First-principles data

* Ni4TiGeO8 (F-43m), at 600 K: r2SCAN+U frequency at 50% cumulative lattice thermal conductivity 77 1/cm, frequency at 90% cumulative lattice thermal conductivity 179 1/cm
* Sr-åkermanite (Sr2MgSi2O7): r2SCAN (remark: signs depend on the cell's orientation) r41^el 0.01 pm/V, r63^el 0.01 pm/V
* InGeTe3 (P-31m), at 600 K: r2SCAN+rVV10 median group velocity of heat-carrying phonons along the direction of highest thermal conductivity 1.5 km s⁻¹, median lifetime of heat-carrying phonons along the direction of highest thermal conductivity 7.3 ps
* MgCoO2 (P21/m): r2SCAN+U per-axis rms displacement of Mg atoms from equilibrium at 0 K 0.048 Å, per-axis rms displacement of Co atoms from equilibrium at 0 K 0.039 Å, per-axis rms displacement of O atoms from equilibrium at 0 K 0.053 Å
* Ba2BiAlS5 (Cmc21): r2SCAN+rVV10 and r2SCAN Fröhlich polaron constant α of conduction electrons 2.57, electron polaron binding energy E_p 73 meV, Frohlich coupling strength for holes 3.13, hole polaron binding energy 91 meV, polaron-renormalised hole mass 2.7 mₑ, effective LO phonon energy ħω_LO 28 meV
* SnGeS2 (Pmc21), at 600 K: r2SCAN+rVV10 heat-carrier mean free path (median) 6.7 nm, median group velocity v_g of the heat carriers 1.7 km s⁻¹, median relaxation time τ of the heat carriers 3.8 ps
* Ca2CuZn2P3 (P63/mmc), at 300 K: r2SCAN lattice thermal conductivity 5.5 W m-1 K-1, phonon thermal conductivity of the isotopically pure crystal 5.7 W m-1 K-1, κ_L at 100 nm grain size 3.6 W m-1 K-1, lattice thermal diffusivity α_L 2.7 mm²/s, volumetric heat capacity at constant volume 2.03 MJ/(m³ K), heat-capacity-weighted anharmonic linewidth-to-frequency ratio in percent 2.0
* K2Nd2IrO7 (R-3c), at 300 K: r2SCAN lattice contribution to the thermal conductivity along a within one grain of size 100 nm 1.7 W m-1 K-1, grain-interior phonon thermal conductivity parallel to b at 100 nm grain size 1.7 W m-1 K-1, c-axis lattice thermal conductivity of a single 100 nm grain 2.4 W m-1 K-1
* C20H20CoN2O8 (P-1): r2SCAN+rVV10 constant-volume specific heat capacity at 298 K 1.01 kJ/(kg K)
* Co2InSnO6 (R3), at 300 K: r2SCAN+U lattice contribution to the thermal conductivity parallel to a 14 W m-1 K-1, phonon thermal conductivity along b 14 W m-1 K-1, lattice part of the thermal conductivity along c 13 W m-1 K-1
* Ba3Zn5In2O11 (F-43m), at 600 K: r2SCAN 50% quantile of the κ_L-weighted phonon frequency distribution for a 100 nm grain size 45 1/cm, 90% quantile of the κ_L-weighted phonon frequency distribution for a 100 nm grain size 116 1/cm
* In5As3S3 (Pmm2): r2SCAN+SOC (remark: The undoped crystal's own electrons and holes change the coefficient by 10 μV/K or more up to 10¹⁸ per cm³ at 900 K, and the second set's often at heavier doping and lower temperature too. Those values hang on the gap, and on giving electrons and holes the same relaxation time. r2SCAN usually makes a gap too narrow. HSE06 gives these bands a gap of 0.98 eV) Seebeck coefficient S (undoped, DOS scattering, 600 K) -537 μV/K, Seebeck coefficient S (undoped, DOS scattering, 900 K) -363 μV/K
* SrAl2H2 (P-3m1): r2SCAN u_rms of Sr along c at 298 K 0.113 Å, u_rms of Sr perpendicular to c at 298 K 0.101 Å, u_rms of Al along c at 298 K 0.103 Å, u_rms of Al perpendicular to c at 298 K 0.088 Å, u_rms of H along c at 298 K 0.141 Å, u_rms of H perpendicular to c at 298 K 0.178 Å
* NiPdV2O8 (P-3m1), at 600 K: r2SCAN+U lattice thermal conductivity 5.1 W m-1 K-1, phonon thermal conductivity of the isotopically pure crystal 5.1 W m-1 K-1, κ_L at 100 nm grain size 4.1 W m-1 K-1, lattice thermal diffusivity α_L 1.7 mm²/s, volumetric heat capacity at constant volume 3.03 MJ/(m³ K), heat-capacity-weighted anharmonic linewidth-to-frequency ratio in percent 3.2
* MgSO4·H2O (C2/c): r2SCAN constant-volume specific heat capacity at 298 K 0.896 kJ/(kg K)
* arupite (Ni3(PO4)2·8H2O): r2SCAN+U+rVV10 square root of the a-axis mean-square displacement of P at 298 K 0.069 Å, root-mean-square displacement of phosphorus atoms along b at 298 K 0.082 Å, u_rms of P along c at 298 K 0.067 Å, square root of the a-axis mean-square displacement of O at 298 K 0.101 Å, root-mean-square displacement of oxygen atoms along b at 298 K 0.100 Å, u_rms of O along c at 298 K 0.093 Å